Compound & Case & Method & Remark & Result \\
\hline
Ru(0001) (clean surface) & reaction [C4H9Si]H* + Hf(NMe2)4 → [C4H9Si]Hf(NMe2)3* + HNMe2 (Hf(NMe2)4 = tetrakis(dimethylamido)hafnium) at a full inhibitor layer of butylsilane (bound by SiH3(nBu) → SiC4H10* + H2; 6.3 per nm²), less one molecule per cell,, 1.57 nm² periodic slab, gas held at 10 Pa & transition-state theory on rev-vdW-DF2//r2SCAN+rVV10 & not checked against measurements; from a constrained structure, not a true saddle; the final products' energy is unknown; the reference layer relaxed to a lower form; with estimated vibrations & common logarithm of the net per-site reaction rate in s⁻¹ at 150 °C, competition from other reactions ignored -97.7; common logarithm of the net per-site reaction rate in s⁻¹ at 250 °C, competition from other reactions ignored -80.3; common logarithm of the net per-site reaction rate in s⁻¹ at 350 °C, competition from other reactions ignored -68.4 \\
Ge(100)-(2×1), with one H on each dimer atom & reaction Ge-H* + MoCl5 → Ge-MoCl4* + HCl, 1.28 nm² cell, gas at 10 Pa & transition-state theory on HSE06-D3(BJ)//r2SCAN+rVV10 & r2SCAN+rVV10 missed its lab check on sticking probabilities; an electron probably moves on adsorption; its electronic state is in doubt & common logarithm of the net per-site reaction rate in s⁻¹ at 150 °C, competition from other reactions ignored 4.2; common logarithm of the net per-site reaction rate in s⁻¹ at 250 °C, competition from other reactions ignored 4.1; common logarithm of the net per-site reaction rate in s⁻¹ at 350 °C, competition from other reactions ignored 4.1; common logarithm of the net per-site reaction rate in s⁻¹ at 450 °C, competition from other reactions ignored 3.9 \\
bare W(110) & reaction Hf(NMe2)4 → C8H23HfN4* + H* (by C-H scission; Hf(NMe2)4 = tetrakis(dimethylamido)hafnium) at a full inhibitor layer of 1-octanethiol (bound by OctSH → C8H17S* + ½ H2; 6.1 per nm²), 1.48 nm² cell, gas at 10 Pa & transition-state theory on r2SCAN+rVV10 & not checked against measurements; from a constrained structure, not a true saddle; the final products' energy is unknown; with estimated vibrations & common logarithm of the net per-site reaction rate in s⁻¹ at 150 °C, competition from other reactions ignored -137.5; common logarithm of the net per-site reaction rate in s⁻¹ at 250 °C, competition from other reactions ignored -112.5; common logarithm of the net per-site reaction rate in s⁻¹ at 350 °C, competition from other reactions ignored -95.5 \\
clean TiN(100) surface & reaction RuO4 → RuO3* + O* at a full inhibitor layer of diethyl sulfide (bound by Et2S → C2H5S* + C2H5*; 2.2 per nm²), less one molecule per cell,, 1.78 nm² periodic slab, gas held at 10 Pa & transition-state theory on r2SCAN+rVV10 & not checked against measurements; from a constrained structure, not a true saddle; no saddle was found; other bonds change too; with estimated vibrations & common logarithm of the net per-site reaction rate in s⁻¹ at 150 °C, competition from other reactions ignored 4.3; common logarithm of the net per-site reaction rate in s⁻¹ at 250 °C, competition from other reactions ignored 4.3; common logarithm of the net per-site reaction rate in s⁻¹ at 350 °C, competition from other reactions ignored 4.2 \\
wurtzite-type CoO(0001) surface with a bridging OH coverage of 5.7 nm⁻² (model of the native oxide of Co) & reaction O-H* + MoO2Cl2 → O-MoO2Cl* + HCl at a full inhibitor layer of acetylacetone (enol) (bound by Hacac + OH* → C5H7O2* + H2O; 2.8 per nm²), 1.40 nm² periodic slab, gas held at 10 Pa & transition-state theory on r2SCAN+rVV10 & not checked against measurements; from a constrained structure, not a true saddle; the top may be a constrained point on the way into the layer; the true top may be higher; with estimated vibrations & common logarithm of the net per-site reaction rate in s⁻¹ at 250 °C, competition from other reactions ignored -4.3; common logarithm of the net per-site reaction rate in s⁻¹ at 400 °C, competition from other reactions ignored -0.6; common logarithm of the net per-site reaction rate in s⁻¹ at 550 °C, competition from other reactions ignored 1.8 \\
amorphous SiO2 with 4.1 OH per nm² & reaction [C7H17NO2Si]H* + Ru(EtCp)2 → [C7H17NO2Si]Ru(EtCp)* + EtCpH (Ru(EtCp)2 = bis(ethylcyclopentadienyl)ruthenium) at a full inhibitor layer of (3-aminopropyl)triethoxysilane (bound by APTES + H* → SiC7H18NO2* + C2H6O; 1.4 per nm²), less one molecule per cell,, 1.45 nm² cell, gas at 10 Pa & transition-state theory on HSE06-D3(BJ)//r2SCAN+rVV10 & not checked against measurements; an unconfirmed saddle; one patch of a glass that a learned potential made; other bonds change too; the separated products may be too high; the slab has a lower form; with estimated vibrations & common logarithm of the net per-site reaction rate in s⁻¹ at 250 °C, competition from other reactions ignored -23.7; common logarithm of the net per-site reaction rate in s⁻¹ at 350 °C, competition from other reactions ignored -20.4 \\
Si0.5Ge0.5(100)-(2×1), with one H on each dimer atom & reaction Ge-H* + SiCl4 → Ge-Cl* + SiHCl3, 1.22 nm² cell, gas at 10 Pa & transition-state theory on optB88-vdW//r2SCAN+rVV10 & r2SCAN+rVV10 missed its lab check on sticking probabilities; one random arrangement of the alloy & common logarithm of the net per-site reaction rate in s⁻¹ at 150 °C, competition from other reactions ignored -11.6; common logarithm of the net per-site reaction rate in s⁻¹ at 250 °C, competition from other reactions ignored -9.3; common logarithm of the net per-site reaction rate in s⁻¹ at 350 °C, competition from other reactions ignored -7.7; common logarithm of the net per-site reaction rate in s⁻¹ at 450 °C, competition from other reactions ignored -6.5 \\
hydroxylated hexagonal La2O3(0001), with 10.0 OH per nm² & reaction O-H* + HfCp(NMe2)3 → O-Hf(C5H5)(NMe2)2* + HNMe2 (HfCp(NMe2)3 = (cyclopentadienyl)tris(dimethylamido)hafnium), 1.20 nm² cell, gas at 10 Pa & transition-state theory on r2SCAN+rVV10 & this method missed its lab check on sticking probabilities; includes a rearrangement of the surface; the slab has a lower form; the surface has many forms, and lower ones may exist & common logarithm of the net per-site reaction rate in s⁻¹ at 150 °C, competition from other reactions ignored 4.1; common logarithm of the net per-site reaction rate in s⁻¹ at 250 °C, competition from other reactions ignored 4.0; common logarithm of the net per-site reaction rate in s⁻¹ at 350 °C, competition from other reactions ignored 3.3; common logarithm of the net per-site reaction rate in s⁻¹ at 450 °C, competition from other reactions ignored 2.1 \\
Cu(111) (clean surface) & reaction [C4H7O2]* + Ru(tmm)(CO)3 → [C4H7O2]Ru(tmm)(CO)2* + CO (Ru(tmm)(CO)3 = tricarbonyl(trimethylenemethane)ruthenium) at a full inhibitor layer of butanoic acid (bound by nPrCOOH → C4H7O2* + ½ H2; 6.1 per nm²), 1.48 nm² periodic slab, gas held at 10 Pa & transition-state theory on r2SCAN+rVV10 & not checked against measurements; from a constrained structure, not a true saddle; the final products' energy is unknown; with estimated vibrations & common logarithm of the net per-site reaction rate in s⁻¹ at 150 °C, competition from other reactions ignored -50.9; common logarithm of the net per-site reaction rate in s⁻¹ at 250 °C, competition from other reactions ignored -41.4; common logarithm of the net per-site reaction rate in s⁻¹ at 350 °C, competition from other reactions ignored -34.9 \\
clean C54-TiSi2(001) & reaction C6H6N* + H2O → aniline + OH* at a full inhibitor layer of aniline (bound by aniline → C6H6N* + H*; 4.5 per nm²), 1.57 nm² periodic slab, gas held at 10 Pa & transition-state theory on rev-vdW-DF2//r2SCAN+rVV10 & r2SCAN+rVV10 missed its lab check on layers' densities and losses; a higher saddle may lie on the way; a lower path may exist; the loss may only thin the layer; the saddle may be that of another motion; the slab has a lower form & common logarithm of the net per-site reaction rate in s⁻¹ at 150 °C, competition from other reactions ignored -3.1; common logarithm of the net per-site reaction rate in s⁻¹ at 250 °C, competition from other reactions ignored -1.4; common logarithm of the net per-site reaction rate in s⁻¹ at 350 °C, competition from other reactions ignored -0.5; common logarithm of the net per-site reaction rate in s⁻¹ at 450 °C, competition from other reactions ignored -0.2 \\
Rh(111) (clean surface) & reaction Hf(NMe2)4 → C8H23HfN4* + H* (by C-H scission; Hf(NMe2)4 = tetrakis(dimethylamido)hafnium) at a full inhibitor layer of butanethiol (bound by BuSH → C4H9S* + ½ H2; 7.0 per nm²), less one molecule per cell,, 0.99 nm² periodic slab, gas held at 10 Pa & transition-state theory on r2SCAN+rVV10 & not checked against measurements; a surface atom is drawn up, over an unknown barrier; from a constrained structure, not a true saddle; r2SCAN+rVV10's magnetism here may be an artefact; the final products' energy is unknown; the reference layer relaxed to a lower form; with estimated vibrations & common logarithm of the net per-site reaction rate in s⁻¹ at 150 °C, competition from other reactions ignored -47.9; common logarithm of the net per-site reaction rate in s⁻¹ at 250 °C, competition from other reactions ignored -40.1; common logarithm of the net per-site reaction rate in s⁻¹ at 350 °C, competition from other reactions ignored -34.7 \\
Si(100)-(2×1) with one Si–NH2 and one Si–H per dimer and all Si–NH2 sites along the same edge of the row & reaction N-H* + MoO2Cl2 → N-MoOCl2(OH)*, 1.18 nm² periodic slab, gas held at 10 Pa & transition-state theory on r2SCAN+rVV10 & this method missed its lab check on sticking probabilities; a spin crossing wasn't calculated; other bonds change too; the product can fall back, so it assumes a further step that takes 1 s; the saddle may be that of another motion & common logarithm of the net per-site reaction rate in s⁻¹ at 150 °C, competition from other reactions ignored -3.7; common logarithm of the net per-site reaction rate in s⁻¹ at 250 °C, competition from other reactions ignored -3.0; common logarithm of the net per-site reaction rate in s⁻¹ at 350 °C, competition from other reactions ignored -2.4; common logarithm of the net per-site reaction rate in s⁻¹ at 450 °C, competition from other reactions ignored -2.1 \\
bare NiAl(110) & reaction MoO2Cl2 → MoOCl2* + O* at a full inhibitor layer of aniline (bound by aniline → C6H6N* + ½ H2; 4.3 per nm²), 0.92 nm² cell, gas at 10 Pa & transition-state theory on r2SCAN+rVV10 & not checked against measurements; from a constrained structure, not a true saddle; the inhibitors move aside, over an unknown barrier; the top may be a constrained point on the way into the layer; with estimated vibrations & common logarithm of the net per-site reaction rate in s⁻¹ at 250 °C, competition from other reactions ignored -8.5; common logarithm of the net per-site reaction rate in s⁻¹ at 400 °C, competition from other reactions ignored -6.7; common logarithm of the net per-site reaction rate in s⁻¹ at 550 °C, competition from other reactions ignored -5.5 \\
amorphous HfO2 with 6.7 OH per 100 Å² of surface & reaction O-H* + HfCl4 → O-HfCl3* + HCl at a full inhibitor layer of 1,2-ethanedithiol (bound by ethanedithiol + OH* → C2H5S2* + H2O; 3.3 per nm²), less one molecule per cell,, 1.19 nm² periodic slab, gas held at 10 Pa & transition-state theory on HSE06-D3(BJ)//r2SCAN+rVV10 & not checked against measurements; an unconfirmed saddle; one patch of a glass that a learned potential made; with estimated vibrations & common logarithm of the net per-site reaction rate in s⁻¹ at 150 °C, competition from other reactions ignored 1.2; common logarithm of the net per-site reaction rate in s⁻¹ at 250 °C, competition from other reactions ignored 3.4; common logarithm of the net per-site reaction rate in s⁻¹ at 350 °C, competition from other reactions ignored 3.8 \\
amorphous InGaZnO4 with 6.9 OH per 100 Å² of surface & reaction O-H* + Ru(tmm)(CO)3 → O-Ru(CO)3(tmm·H)* (Ru(tmm)(CO)3 = tricarbonyl(trimethylenemethane)ruthenium) at a full inhibitor layer of aniline (bound by aniline + OH* → C6H6N* + H2O; 4.3 per nm²), 1.16 nm² periodic slab, gas held at 10 Pa & transition-state theory on HSE06-D3(BJ)//r2SCAN+rVV10 & not checked against measurements; from a constrained structure, not a true saddle; one patch of a glass that a learned potential made; the final products' energy is unknown; the slab has a lower form; with estimated vibrations & common logarithm of the net per-site reaction rate in s⁻¹ at 150 °C, competition from other reactions ignored -40.1; common logarithm of the net per-site reaction rate in s⁻¹ at 250 °C, competition from other reactions ignored -32.6; common logarithm of the net per-site reaction rate in s⁻¹ at 350 °C, competition from other reactions ignored -27.5 \\
bare NiSi(010), in the setting Pnma, whose b is the shortest axis & reaction Ru(dmbd)(CO)3 → C9H9O3Ru* + H* (by C-H scission; Ru(dmbd)(CO)3 = tricarbonyl(2,3-dimethylbutadiene)ruthenium), 1.13 nm² cell, gas at 10 Pa & transition-state theory on r2SCAN+rVV10 & this method missed its lab check on sticking probabilities; a lower path may exist; a lower, reacted state exists; assumes that the H is carried off; includes a rearrangement of the surface; the slab has a lower form & common logarithm of the net per-site reaction rate in s⁻¹ at 150 °C, competition from other reactions ignored 0.0; common logarithm of the net per-site reaction rate in s⁻¹ at 250 °C, competition from other reactions ignored 2.8; common logarithm of the net per-site reaction rate in s⁻¹ at 350 °C, competition from other reactions ignored 3.8; common logarithm of the net per-site reaction rate in s⁻¹ at 450 °C, competition from other reactions ignored 3.3 \\